DFT results

Within DFT (r2SCAN), PdNiAgIn₂ in P3m1, No. 156 is found to have a volume of 18.1 Å^3/atom. Within DFT (r2SCAN), NiAs-type PtSn in P6₃/mmc, No. 194 is found to have a density of electronic states g(E) within roughly 0.4 eV on either side of the Fermi level of 0.352 states/eV per atom. A neutral vacant Cd site (site 1 of 4) in Cd₄Zn₃S₆Se in R3m, No. 160 (42-atom cell) was studied in DFT (r2SCAN), where its calculated widest gap in the density of states around EF equals 1.295 eV and its calculated occupied-unoccupied gap equals 0.000 eV. a (1 1 0)-oriented Ba₂ZnSn surface in Fm3̄m, No. 225 (11.6 Å film) was studied in DFT (PBEsol), where its work function φ equals 2.58 eV. The (110) surface of Ru4RhPt3 in P4mm (3.8 Å film) was studied in hybrid DFT (HSE06), where its density of electronic states g(E) within roughly 0.2 eV on either side of the Fermi level equals 0.897 states/eV per atom. Pb₇S₂Se₂Te₃ in P1̄, No. 2 was studied in hybrid DFT (HSE06), where its heat of formation equals -0.52 eV atom⁻¹. Within DFT (r2SCAN), a (101̄0)-oriented CoPt₅ surface in P6̄2m, No. 189 (12.3 Å film) is found to have a highest spin magnetic moment among all atomic sites of 2.377 μB. Ge-site In in alpha-cristobalite germanium oxide in P4₁2₁2, No. 92 (1 in 8) was studied in DFT (r2SCAN), where its substitution energy equals 3.49 eV. Within hybrid DFT (HSE06), Mg-site Sn in Mg₂YPd₅ in I4/mmm, No. 139 (1 in 8) (remark: doubtful: it includes the strain energy of another functional's geometry) is found to have a substitution energy of -0.08 eV. Within AM05, Ru substituting for Ir in TiIrCoAl in F-43m (1 in 8) (remark: doubtful: it includes the strain energy of another functional's geometry) is found to have a substitution energy of 0.36 eV. Within TASK, TiNbMoGa in P4mm, No. 99 is found to have a density of electronic states g(E) within roughly 0.4 eV on either side of the Fermi level of 0.422 states/eV per atom. Ga-site Ge (site 2 of 2) in Sc₅Ga₃ in C2/m, No. 12 (1 in 12) was studied in vdW-DF-C09, where its density of electronic states g(E) within roughly 0.4 eV on either side of the Fermi level equals 0.932 states/eV per atom.